{"compound": "Ge8SSe7", "space_group": "Cm", "system": "+0.8% biaxial strain in the (001) plane", "method": "rev-vdW-DF2", "longest distance from S to its first shell of neighbours [Å]": 2.490, "strain normal to the (001) plane [%]": -0.357}